compound & symmetry & case & theory & remark & result \\
\hline
LaAuAl3 & I4mm & (001) surface, ending in La over Al and, on the other side, ending in Au over 2 Al & DFT-r2SCAN & - & mean surface energy γ 1.47 J m⁻²; mean surface stress (f$_{xx}$ + f$_{yy}$)/2 (tension positive) 0.2 N/m \\
strontium calcium telluride (SrCaTe$_{2}$) & R$\bar{3}$m, no. 166 & (10$\bar{1}$7) facet, terminated by a half-occupied layer of Ca, with Te beneath, from the bulk band edges & r2SCAN+rVV10 & - & ionization potential 4.53 eV \\
luzonite-type InGa$_{3}$P$_{4}$ & - & Mg at the In position, under the most favorable growth conditions for the defect & r2SCAN with HSE06 band edges & - & defect formation energy at the valence band maximum (q = 0) 1.30 eV; defect formation energy at the valence band maximum (q = -1) 1.36 eV \\
K$_{2}$Na(NH$_{2}$)$_{3}$(100) & P4$_{2}$/m, no. 84 & Na-terminated, with 2 H (out of NaNH$_{2}$), 2 H, 3 N, 2 H and 4 K beneath, from the bulk band edges & DFT-r2SCAN & - & ionization potential 4.23 eV \\
Hf$_{8}$C$_{5}$N$_{3}$(0001) & R$\bar{3}$m, no. 166 & terminated by a half-occupied layer of Hf, with 4 C beneath and, on the other side, terminated by a half-occupied layer of Hf, with CN$_{3}$ beneath & DFT-r2SCAN & - & mean surface energy γ 3.86 J m⁻²; mean surface stress (f$_{xx}$ + f$_{yy}$)/2 (tension positive) -0.2 N/m \\
intermetallic TaW$_{7}$ & Im$\bar{3}$m, no. 229 & dilute-limit Cu incorporation & DFT-r2SCAN & it replaces W; with a chemical potential of 0.0 eV for the replaced atom & heat of solution ΔH$_{sol}$ from the pure element 1.88 eV \\
intermetallic TmNiGa(001) & Pnma, no. 62 & Tm-terminated, with Ni beneath & DFT-r2SCAN & - & isotropic surface stress f (tensile positive) 1.9 N/m \\
Mn2GeO4 & Pbam & (111) surface, ending in 2 O over MnO & r2SCAN+U & - & isotropic surface stress f (tensile positive) 1.6 N/m \\
yttrium zinc selenide (Y$_{2}$ZnSe$_{4}$) & Fd$\bar{3}$m, no. 227 & Y on the Zn site, under the most favorable growth conditions for the defect & r2SCAN+rVV10 with HSE06 band edges & - & ΔH$_{f}$ (E$_{F}$ = E$_{VBM}$ + E$_{g}$/2) -0.42 eV \\
V$_{0.5}$Cr$_{0.5}$B & Cmcm, no. 63 & configurationally random alloy & DFT-r2SCAN & - & E$_{mix}$ 2.1 meV/atom; solid-solution interaction parameter W 0.017 eV per shared site; volumetric mass density 6.02 g cm⁻³; relative volume deviation from Vegard's law -0.3 % \\
zinc-blende GeSi & - & As at the Si position, under the most favorable growth conditions for the defect & r2SCAN with HSE06 band edges & further charges may be stable & defect formation energy at the valence band maximum (q = +1) 0.03 eV \\
magnesium aluminum selenide (MgAl$_{2}$Se$_{4}$) & R$\bar{3}$m, no. 166 & (0001) facet, Se-terminated, with Al beneath, from the bulk band edges & DFT-HSE06 & - & CBM depth below vacuum 3.36 eV \\
Ca2CuFeO3S & P4/nmm & (001) surface, ending in half a plane of Cu over S, from the bulk band edges & DFT-r2SCAN & - & ionization potential 5.15 eV \\
zinc-blende ZnS & F$\bar{4}$3m, no. 216 & interstitial Li (Li$_{i}$) diffusion, 1+ charge state & DFT-HSE06 & - & energy barrier for three-dimensional migration 0.60 eV \\
hafnium titanium nitride (HfTi$_{3}$N$_{4}$) & Pm$\bar{3}$m, no. 221 & (210) facet, HfTiN$_{2}$-terminated, with Ti$_{2}$N$_{2}$ beneath & DFT-r2SCAN & - & workfunction 2.53 eV \\
sodium cadmium phosphide (Na$_{4}$CdP$_{2}$) & R$\bar{3}$m, no. 166 & (10$\bar{1}$4) facet, terminated by Na (out of NaP), with P (out of NaP) and Na beneath, from the bulk band edges & DFT-HSE06 & - & CBM depth below vacuum 1.96 eV \\
Cu$_{2}$GeF$_{8}$ & C2/m, no. 12 & - & r2SCAN+rVV10 & - & monolayer electron affinity 6.25 eV; vertical distance between the top and bottom atoms of a layer 2.44 Å; repeat distance per layer in the bulk 3.58 Å; closest interlayer contact distance 2.60 Å \\
Sn$_{0.75}$Ge$_{0.25}$Se & Pnma, no. 62 & configurationally random alloy & r2SCAN+rVV10 & - & E$_{f}$ -0.41 eV/atom \\
tetragonal ZrO$_{2}$ & - & Cu at the Zr position & r2SCAN with HSE06 band edges & further charges may be stable & full width at half maximum of the emission band at 300 K for electron capture at charge -1 0.58 eV \\
Sr4ScMoO8 & P2/m & (001) surface, ending in 2 O over 2 Sr, from the bulk band edges & r2SCAN+U & - & ionization potential 2.92 eV \\
orthorhombic Ru$_{2}$Si$_{3}$(100) & - & Si-terminated, with 2 Ru beneath & DFT-r2SCAN & - & workfunction 4.81 eV \\
barium indium iridium oxide (Ba$_{4}$InIr$_{3}$O$_{12}$) & C2/m, no. 12 & (001) facet, terminated by a half-occupied layer of In, with O beneath & DFT-r2SCAN & - & shift of the outer In atoms toward the vacuum, relative to the slab midplane 0.20 Å \\
NaPbB5O9 & P21/c & Fe on Na's site & DD-RSH-CAM & further charges may be stable & (2+/3+) charge transition level above the VBM 0.82 eV; (2+/3+) charge transition level below the CBM 7.03 eV; (+/2+) charge transition level above the VBM 2.31 eV; (+/2+) charge transition level below the CBM 5.53 eV; (0/+) charge transition level above the VBM 6.18 eV; (0/+) charge transition level below the CBM 1.67 eV \\
columbite CoNb$_{2}$O$_{6}$(010) & - & terminated by 6 O, with Co beneath & r2SCAN+U & - & isotropic surface stress f (tensile positive) -0.2 N/m \\
Ag$_{2}$Al$_{2}$TeS$_{3}$ & C2, no. 5 & vacant Ag site, under the most favorable growth conditions for the defect & r2SCAN with HSE06 band edges & further charges may be stable & defect formation energy at the valence band maximum (q = 0) 0.94 eV; defect formation energy at the valence band maximum (q = -1) 1.49 eV \\
zinc indium gallium oxide (ZnInGaO$_{4}$) & R3m, no. 160 & vanadium at the Zn position & DFT-HSE06 & further charges may be stable & ZPL position for electron capture by a center of charge +3 1.60 eV; lattice relaxation energy for electron capture by the +3 charge state 1.08 eV; avg. phonon energy (e⁻ capture at q = +3) 88 meV; lower limit on the Huang–Rhys factor for electron capture by a center of charge +3 12.3; classical barrier for electron capture by multiphonon emission at a center of charge +3 0.06 eV \\
C & Fd-3m & Be on C's site next to interstitial C & DFT-HSE06 & Be_C–C_i(+2) has rearranged away from the named sites & E$_{bind}$ for E$_{F}$ at the VBM (positive = bound) 10.67 eV; E$_{bind}$ for E$_{F}$ at midgap (positive = bound) 4.56 eV \\
Sr3LaRhO6 & R-3c & (01-12) surface, ending in half a plane of SrLa over O & DFT-r2SCAN & The ionisation energy lies outside the usual range, so it may be wrong & calculated band gap at the surface 0.77 eV \\
La2CrO6 & C2/c & (001) surface, ending in LaO over O & DFT-r2SCAN & - & shift of the outer O atoms toward the vacuum, relative to the slab midplane 0.13 Å; shift of the outer La atoms toward the vacuum, relative to the slab midplane -0.28 Å \\
3R-MoSe$_{2}$ & - & Se on the Mo site & r2SCAN+rVV10 with HSE06 band edges & - & no. of unpaired electrons for defect charge +1 1; no. of unpaired electrons for defect charge 0 0.00; no. of unpaired electrons for defect charge -1 1; no. of unpaired electrons for defect charge -2 0.00 \\
CuGaTeSe(11$\bar{1}$) & Cc, no. 9 & Cu-terminated, with Se beneath, from the bulk band edges & r2SCAN+rVV10 & - & CBM depth below vacuum 4.18 eV \\
indium aluminum phosphide (InAl$_{3}$P$_{4}$) & P$\bar{4}$3m, no. 215 & Si at the Al position & DFT-HSE06 & - & (0/+) charge transition level above the VBM 2.33 eV; (0/+) charge transition level below the CBM 0.08 eV \\